Computed values

amorphous InGaZnO4, O atom (bonded to 1 In, 1 Ga and 1 Zn; 2.78 Å from the defect) at an O vacancy holding one H (charge -1; as H on metal; the missing O was bonded to 3 In and 1 Ga; nearest metals Ga at 1.5 Å, Zn at 1.9 Å, Ga at 2.2 Å, Zn at 3.2 Å and Ga at 3.3 Å); HSE06 on r2SCAN geometries (remark: such values missed their lab check; a learned potential made the glass; metals trap two of the electrons, and in HSE06 such forms are almost never as stable as charge +1); nuclear quadrupole coupling constant C_Q of ¹⁷O 5.41 MHz